crystal	symmetry	system	functional	remark	result
Zn2SSe	P63mc	-	PBE+D3	doubtful: it includes the strain energy of another functional's geometry	heat of formation -0.78 eV/atom
Sc6In2CN	Fm-3m, cubic	-	optB88-vdW	-	near-Fermi-level density of states (DOS, window half-width ≈ 0.4 eV) 0.348 states/eV per atom
β-BeO	-	neutral beryllium vacancy defect (VBe), 32-atom supercell	r2SCAN	-	average outward displacement of the defect's nearest neighbors 0.142 Å; displacement d_max of the most displaced host atom 0.168 Å
Ga6As5Sb	P1	neutral As interstitial, 24-atom cell, from the pure elements	PBEsol	doubtful	E_f 2.42 eV
Th2Al	I4/mcm, tetragonal	(101)-oriented surface, 6.7 Å thick film	PBEsol	-	surface formation energy 1.41 J/m^2
NaLi3Cr2O8	C2/m, monoclinic	-	PBEsol	-	avg. distance from Na to its 4 NNs 2.338 Å; avg. distance from Li to its 4 NNs 2.064 Å
VTaC2	R-3m, rhombohedral	(11-20)-oriented surface, 4.6 Å thick film	PBE	-	average nearest-neighbor distance 2.080 Å; slab thickness d between the centres of the outermost atoms 3.119 Å; shortest interatomic distance 1.987 Å
MgCdZn2S4	P3m1	neutral Zn-on-Cd antisite, 32-atom cell, from the pure elements	MACE-MPA-0 (machine-learned potential)	-	E_f -0.41 eV
In5GaAs2P4	Pm, monoclinic	-	WC	doubtful: it includes the strain energy of another functional's geometry	mixing energy relative to In5GaP6 and In5GaAs6 in the Pm structure 8.288 meV/atom
Sn4As3P	Pm-3m, cubic	-	r2SCAN+D3(BJ)-ATM	-	near-Fermi-level density of states (DOS, window half-width ≈ 0.4 eV) 0.314 states/eV per atom
Sc3InGa2N6	Cm	Pb substituting for In, 1 in 4	MACE-MPA-0 (machine-learned potential)	-	energy of substitution 2.27 eV
SnGeSe2	Pmc21, orthorhombic	neutral germanium on the tin site (GeSn), 32-atom host supercell, chemical potentials taken from the elemental phases	optB88-vdW	-	E_f 0.33 eV
AlIn2Ga3N6	Cm, monoclinic	-	PBE	-	electron effective mass 0.12 m_e
MgNi4S6	R-3, rhombohedral	(0001)-oriented surface, 10.7 Å thick film	PBEsol	-	surface formation energy 0.99 J/m^2
SrZrAg2Ga2	Imm2	(100) surface, 8.6 Å film	r2SCAN	-	vacuum work function 3.47 eV
Al2SeS	R3m, rhombohedral	nanosheet, 3-layer	r2SCAN+rVV10	-	calculated lowest direct bandgap 2.794 eV